Compound; Symmetry; System; Theory; Remark; Calculated VBM–CBM gap [eV]; measured
lutetium niobate (LuNbO4); P-4m2, no. 115; under 8 GPa pressure; WC; -; 1.33; -
Na2VNbO6; Fm-3m, no. 225; -; DFT-PBEsol; -; 0.56; -
AlVO2Se2; P-6m2, no. 187; in the GaVO2Se2 lattice; PBE+D3(BJ); -; 0.00; -
AlTaO4; Pbcn; -3% biaxial strain in the (100) plane; DFT (LDA); doubtful: the k-points may have missed a band edge, or a crossing of bands; 3.23; -
AlB3N2P2; P3m1, no. 156; -; revTPSS; doubtful: the gap is so narrow that the bands may be crossed or inverted; 0.13; -
L21 MnPd2Sb; -; -; DFT (LDA); -; 0.00; -
MgZnO2; P3m1, no. 156; P3m1-type order, 38% pairs of dissimilar atoms; DFT-PBEsol; -; 1.50; Mg0.5Zn0.5O (alloy): band gap 4.5 eV (film)
C; Fmmm; +4.5% shear strain between [010] and [001]; HSEsol; -; 0.00; unstrained C (diamond II, Fd-3m): band gap 5.47 eV